DySb [Fm-3m], (110) surface, ending in DySb over DySb / r²SCAN+rVV10 / Dy surface-atom displacement along the outward normal, referenced to the slab center: -0.21 Å / Sb surface-atom displacement along the outward normal, referenced to the slab center: 0.17 Å
PbInS2Br [P21/m, No. 11] / HSE06 hybrid DFT / theoretical band gap of the monolayer: 2.94 eV
gallium(III) antimonide (GaSb), migration of the oxygen interstitial, q=0 / HSE06 hybrid DFT / ΔE_m for 3D migration: 1.45 eV
(011) weberite-type Ag2ZnAlF7 surface, 2 F termination above F, from the bulk band edges / HSE06 hybrid DFT / electron affinity: 4.52 eV
(111) L21 AgAuZn2 surface, a half layer of Ag termination above Zn / r2SCAN meta-GGA / mean in-plane tensile surface stress: 1.7 N/m
(001) Y2Fe2B2C surface [C2/m, No. 12], Y termination above B / r2SCAN meta-GGA / Y surface-atom displacement along the outward normal, referenced to the slab center: -0.08 Å
(010) Ag3NbSe2S2 surface [Cmm2, No. 35], a half layer of Ag termination above S, from the bulk band edges / r²SCAN+rVV10 / electron affinity: 3.25 eV
(10-10) Pb2Bi2Te5 surface [P-3m1, No. 164], Te (out of BiTe2) termination above BiTe (out of BiTe2) and Pb2Te / r²SCAN+rVV10 / Te surface-atom displacement along the outward normal, referenced to the slab center: -0.10 Å
AgMg2GaTe4 [I-42m], (110) surface, ending in Te over 2 Mg and, on the other side, ending in AgGaTe2 over Te / r²SCAN+rVV10 / mean specific surface energy: 0.43 J/m2 / mean direction-averaged surface stress (tensile positive): 0.4 N/m
(001) MgAu2F8 surface [C2/m, No. 12], AuF4 termination above Mg, from the bulk band edges / HSE06 hybrid DFT / IP: 9.26 eV
Cu2SiTe3 [Cc, No. 9], copper vacancy defect, Wyck. 4a, frac. coords. 0.01 0.25 0.5 / HSE06 hybrid DFT / acceptor level (0/−1) above E_v: 0.03 eV / acceptor level (0/−1) below E_c: 0.84 eV
Hg2GeO4 [Fddd], Ge on Hg's site / DD-RSH-CAM (remark: further charges may be stable) / double donor level (+2/+1) above E_v: 2.99 eV / double donor level (+2/+1) below E_c: 0.18 eV / donor level (+1/0) above E_v: 3.13 eV / donor level (+1/0) below E_c: 0.04 eV
La3YO6 [R-3, No. 148], interstitial yttrium / r²SCAN with HSE06 band edges (remark: further charges may be stable) / triple donor level (+3/+2) above E_v: 3.99 eV / triple donor level (+3/+2) below E_c: 1.40 eV
(0001) Bi2GeS4 surface [R-3m, No. 166], S termination above Bi, from the bulk band edges / HSE06 hybrid DFT / IP: 6.27 eV
Cr4GeS8 [F-43m], (110) surface, ending in S (out of CrS2) over CrS (out of CrS2) and Cr2GeS4 / r2SCAN meta-GGA / surface energy σ: 0.63 J/m2
CuAl3As2Se2 [P-4m2, No. 115], arsenic-on-selenium antisite / r²SCAN with HSE06 band edges / acceptor level (0/−1) above E_v: 0.43 eV / acceptor level (0/−1) below E_c: 1.59 eV
molybdic anhydride (MoO3) [Pc, No. 7], (10-1) surface plane, a half layer of O termination above 2 O and Mo2O, from the bulk band edges / r2SCAN meta-GGA / IP: 9.11 eV; vs measured: MoO3 (Pnma): ionisation energy = 9.5 eV
(10-2) Magnéli phase V5O9 surface, a half layer of O termination above 2 O and O / r2SCAN meta-GGA / work function φ: 4.97 eV
Be2Ge2As3P [C2, No. 5], oxygen dopant on an arsenic site, 4c site (0.25, 0.24, 0.22), most favorable growth conditions for this defect / r²SCAN with HSE06 band edges / E_f(q = +1, E_F = E_VBM): 3.82 eV / E_f(q = 0, E_F = E_VBM): 3.80 eV / E_f(q = -1, E_F = E_VBM): 4.39 eV / E_f(q = -2, E_F = E_VBM): 5.53 eV / E_f(q = -3, E_F = E_VBM): 7.00 eV
manganic fluoride (MnF3) [C2/c, No. 15], (100) surface plane, a half layer of F termination above F and Mn, from the bulk band edges / r²SCAN+U / electron affinity: 7.29 eV
(101) YCoGa surface [Pnma, No. 62], Y termination above YGa / r2SCAN meta-GGA / mean in-plane tensile surface stress: 1.4 N/m
sapphire (aluminum(III) oxide), nitrogen dopant on an oxygen site paired with a germanium dopant on an aluminum site / r2SCAN meta-GGA (remark: Ge_Al–N_O(+4) may not be converged) / binding energy (isolated defects minus complex) for (Ge_Al-N_O)⁺⁴ formed from Ge_Al⁺¹ + N_O⁺³: -1.12 eV
(110) MgCd7Te8 surface [F-43m, No. 216], MgCd3Te4 termination above Cd4Te4, from the bulk band edges / HSE06 hybrid DFT / electron affinity: 4.06 eV
(001) Y2MgFeC surface [P4/mmm, No. 123], a half layer of MgFe termination above Y2C / r2SCAN meta-GGA / surface energy σ: 1.51 J/m2